DFT results

According to r²SCAN+D3(BJ), a sheet of InGa5Te6 (-2.4% biaxial strain in its plane) has an average electron effective mass of 0.40 m₀. At the PBEsol+D3(BJ) level, MgCdZn2S4 in P3m1 shows an average electron effective mass of 0.16 m₀. At the PBE+D3(BJ) level, an isolated sheet of AsSSbTe2 (+1.5% biaxial strain in its plane) shows an average electron effective mass of 0.11 m₀. At the TPSS level, ordered GaP0.2As0.8 in Cm shows an average electron effective mass of 0.04 m₀. According to PBEsol, MgCdSSe in R3m has an average electron effective mass of 0.16 m₀. At the r²SCAN level, TaVO5 in P21/m (at 6 GPa) (remark: doubtful) shows an average electron effective mass of 5.11 m₀. At the r²SCAN level, Ga2BP3 in Imm2 (at 10 GPa) shows an average electron effective mass of 0.32 m₀. According to r²SCAN+D3(BJ), InGa3S4 in P3m1 (-1% biaxial strain in the (0001) plane) has an average electron effective mass of 0.59 m₀. At the r²SCAN level, Sr4ZrTi3O12 in Pmmm (at 2 GPa) shows an average electron effective mass of 0.67 m₀. According to PBE, HfO6Pb2Sn in P4/mmm has an average electron effective mass of 0.34 m₀. At the r²SCAN level, Cd2MgTe4Zn in Pm shows an average electron effective mass of 0.12 m₀. According to PBE, BiSbSe3 in Cc has an average electron effective mass of 0.24 m₀. At the PBEsol level, Ga3InMg2O8 in R-3m (+0.8% biaxial strain in the (0001) plane) shows an average electron effective mass of 0.27 m₀. At the GLLB-SC level, Al3InP4 in P-43m shows an average electron effective mass of 0.37 m₀. According to LDA, an isolated sheet of ordered W0.5Mo0.5O3 (+2.4% biaxial strain in its plane) has an average electron effective mass of 0.76 m₀. According to PBEsol+D3(BJ)-ATM, B3 BeS (-2% uniaxial strain along [001]) has an average electron effective mass of 0.36 m₀.